First-principles data

phosphorus diffusing along a symmetric Σ3 (111)[1-10] tilt boundary in FCC copper | r2SCAN meta-GGA (remark: this method missed its lab check) | segregation energy from its most stable site in bulk Cu (negative if bound): -0.03 eV